First-principles data

| compound | space group | case | functional | remark | result |
|---|---|---|---|---|---|
| adsorbate-free Ge(001)-(2×1) | - | reaction SiHCl3(g) → SiCl3* + H* (dissociative adsorption) at the two atoms of one dimer (bare Ge and bare Ge), surface cell area 2.56 nm² | RPBE//r2SCAN+rVV10 | not checked against measurements | adsorption energy prior to reaction, negative for binding 0.38 eV; reaction energy relative to the separated reactants -0.72 eV |
| amorphous SiO₂ surface with OH at an areal density of 4.1 nm⁻² | - | O atom (in CO2; bonded to C, and to Si of the surface; accepting an H bond from O) of reacted CO2 (inserted into a surface Si-O bond), surface coverage 0.69 nm⁻² | r2SCAN on r2SCAN+rVV10 geometries | one small patch, and a learned potential made the glass; the surface is metastable, as it has a lower form; other products may be lower | atoms-in-molecules (AIM) charge on O in the ground state -1.38 e; Bader charge on O in the core-hole state, including the charge of the hole -0.78 e; adsorbate Bader electron gain in the core-hole state (overstates charge transfer) 0.30 |
| amorphous-phase InGaZnO₄ | - | Ga atom (bonded to 4 O; 3.34 Å from the defect) at an O vacancy holding one H (charge -1; as H on metal; the missing O was bonded to 1 In, 1 Ga and 2 Zn; nearest metals Ga at 2.0 Å, In at 2.1 Å, Zn at 2.3 Å, Zn at 2.4 Å and In at 3.6 Å) | LAK on r2SCAN geometries | such values missed their lab check; a learned potential made the glass; it may ionize in a larger cell; metals trap two of the electrons, and in HSE06 such forms are almost never as stable as charge +1 | C_Q(⁷¹Ga) -17.3 MHz |
| the reaction Ru(chd)(CO)2* → Ru(chd)(CO)* + CO* on Al-terminated RuAl(100) | - | chd: 1,3-cyclohexadiene | RPBE//rev-vdW-DF2 | - | activation energy from the adsorbed reactant 1.58 eV |
| polar Pca2₁ phase of ZrO₂ with 3.12 cat.% Ba and compensating vacancies on 1.56% of O sites | - | (111) film, biaxial strain ε = +2%, one quasi-random cation arrangement in a Zr₃₁BaO₆₃ cell | HSE06 on r2SCAN+rVV10 geometries | not checked against measurements | calculated band gap (counting any defect levels) 5.28 eV |
| amorphous Si₃N₄ with 4.3 NH₂ and 4.3 NH per 100 Å² of surface | - | bis(2,4-dimethylpentadienyl)ruthenium adsorbed on a full inhibitor layer of acetic acid (bound by AcOH + NH2* → C2H3O2* + NH3; 4.3 per nm²), 1.16 nm² periodic slab, gas held at 10 Pa | transition-state theory on r2SCAN+rVV10 | not checked against measurements; one patch of a glass that a learned potential made; the slab has a lower form; with estimated vibrations | log10 of the fractional coverage of physisorbed or chemisorbed intact molecules in equilibrium with the gas at 250 °C, not counting reactions -8.1 |
| monoclinic HfO2 | P21/c | interstitial Ti, charge +1, spin 1/2, about Ci symmetry, nucleus: O with 4 Hf at 2.15 to 2.29 Å, 3.13 Å from the atom with the most spin, mean of 2 alike | DD-PBE0 on HSE06 geometries | - | isotropic hyperfine interaction with the oxygen-17 nucleus -11.6 MHz; oxygen-17 anisotropic hyperfine constant b, defined by A∥ = a + 2b -3.28 MHz; ¹⁷O quadrupolar coupling constant CQ 0.63 MHz; integrated spin magnetization in the atom's Voronoi volume 0.029 electrons |
| bare tungsten(110) | - | reaction MoCl5 → MoCl4* + Cl* at a full inhibitor layer of bis(dimethylamino)dimethylsilane (bound by SiMe2(NMe2)2 → SiC4H12N* + C2H6N*; 1.3 per nm²), 1.48 nm² periodic slab, gas held at 10 Pa | transition-state theory on optB88-vdW//r2SCAN+rVV10 | not checked against measurements; an unconfirmed saddle; the adsorbed precursor is ionized, so this holds only at about one per cell; the inhibitors move aside, over an unknown barrier; with estimated vibrations | log10 of the site-normalized net reaction rate in s⁻¹ at 250 °C, with competing channels neglected 4.1; log10 of the site-normalized net reaction rate in s⁻¹ at 400 °C, with competing channels neglected 4.1; log10 of the site-normalized net reaction rate in s⁻¹ at 550 °C, with competing channels neglected 4.0 |
| Si-doped Σ5 (001) twist grain boundary in bcc Mo | - | one solute per 0.99 nm² of boundary area | DFT-PBEsol | only its sign in r2SCAN was checked against measurements | Rice-Wang strengthening energy per solute atom (positive = strengthening, negative = embrittling), solute left at its as-cleaved site -0.38 eV |
| cristobalite-like GeSe₂ | No. 122 | hydrogen at an interstitial site | DFT-HSE06 | - | shortest H–Se bond length, q = +1 1.49 Å; shortest H–Se bond length, q = -1 1.51 Å |
| O-transfer channel of the gas-phase MoO₂Br₂ + CO reaction leading to MoOBr₂ + CO₂ | - | - | PW6B95-D3(BJ)//ωB97X-D3(BJ) | the same calculation in ωB97M-V missed its lab check on activation energies | enthalpic barrier at 298 K from infinitely separated reactants along the triplet reaction path 233.5 kJ/mol |
| gaseous Hf(NMe2)4 | - | name: tetrakis(dimethylamido)hafnium (TDMAH) | binary-encounter-Bethe (BEB) theory on Hartree-Fock orbitals with an ωB97M-V threshold | not checked against measurements; Hartree-Fock's electronic state may differ from DFT's | σ_ion (total, electron impact, 8 eV) 0.178 Å²; σ_ion (total, electron impact, 10 eV) 1.24 Å²; σ_ion (total, electron impact, 12 eV) 2.61 Å²; σ_ion (total, electron impact, 15 eV) 5.56 Å²; σ_ion (total, electron impact, 20 eV) 12.9 Å²; σ_ion (total, electron impact, 30 eV) 24.0 Å² |